- Si4 Ta1 Ti1 (F222), (010) in-plane biaxial strain of +2%: LDA atomic volume 14.3 Å³/atom
- CoNi4Cu5 (P-6m2), at 5 GPa: PBEsol magnetization M 0.16 μ_B/atom